We ran r2SCAN on NbRh3Zn2 (Cmmm) (remark: metallic, and in good metals electrons carry most of the heat) and found that its ratio of bulk to shear moduli (K/G) is 2.90, its longitudinal wave speed cL is 5.41 km s⁻¹, its shear wave velocity is 2.63 km s⁻¹, its average sound velocity is 2.96 km s⁻¹, its T_Debye is 363 K and its minimum lattice thermal conductivity κ_min is 1.0 W/mK.

When Ba2Sr3Pd (Immm) is calculated with r2SCAN (remark: metallic, and in good metals electrons carry most of the heat), the ratio of bulk to shear moduli (K/G) is 1.60, the longitudinal wave speed cL is 2.62 km s⁻¹, the shear wave velocity is 1.53 km s⁻¹, the average sound velocity is 1.70 km s⁻¹, the T_Debye is 136 K and the minimum lattice thermal conductivity κ_min is 0.23 W/mK.

We ran r2SCAN on Ca2RhSbO6 (P21/c) and found that its ratio of bulk to shear moduli (K/G) is 2.13, its longitudinal wave speed cL is 7.07 km s⁻¹, its shear wave velocity is 3.80 km s⁻¹, its average sound velocity is 4.24 km s⁻¹, its T_Debye is 556 K and its minimum lattice thermal conductivity κ_min is 1.6 W/mK.

When ScV6Ge6 (P6/mmm) is calculated with r2SCAN (remark: metallic, and in good metals electrons carry most of the heat), the ratio of bulk to shear moduli (K/G) is 1.43, the longitudinal wave speed cL is 6.66 km s⁻¹, the shear wave velocity is 4.01 km s⁻¹, the average sound velocity is 4.43 km s⁻¹, the T_Debye is 535 K and the minimum lattice thermal conductivity κ_min is 1.3 W/mK.

We ran r2SCAN on Mg2Zr2Pd3 (R3m) (remark: metallic, and in good metals electrons carry most of the heat) and found that its ratio of bulk to shear moduli (K/G) is 2.50, its longitudinal wave speed cL is 4.95 km s⁻¹, its shear wave velocity is 2.53 km s⁻¹, its average sound velocity is 2.83 km s⁻¹, its T_Debye is 316 K and its minimum lattice thermal conductivity κ_min is 0.78 W/mK.

When Sc2TiZn3 (P4/mmm) is calculated with r2SCAN (remark: metallic, and in good metals electrons carry most of the heat), the ratio of bulk to shear moduli (K/G) is 1.72, the longitudinal wave speed cL is 5.52 km s⁻¹, the shear wave velocity is 3.16 km s⁻¹, the average sound velocity is 3.51 km s⁻¹, the T_Debye is 403 K and the minimum lattice thermal conductivity κ_min is 0.98 W/mK.

We ran r2SCAN+U on FeGeSbO6 (P-31c) and found that its ratio of bulk to shear moduli (K/G) is 1.90, its longitudinal wave speed cL is 7.42 km s⁻¹, its shear wave velocity is 4.13 km s⁻¹, its average sound velocity is 4.60 km s⁻¹, its T_Debye is 625 K and its minimum lattice thermal conductivity κ_min is 1.8 W/mK.

We ran r2SCAN+rVV10 on Ag3Bi3ZrSe8 (R-3m) and found that its ratio of bulk to shear moduli (K/G) is 2.64, its longitudinal wave speed cL is 3.43 km s⁻¹, its shear wave velocity is 1.72 km s⁻¹, its average sound velocity is 1.93 km s⁻¹, its T_Debye is 195 K and its minimum lattice thermal conductivity κ_min is 0.44 W/mK.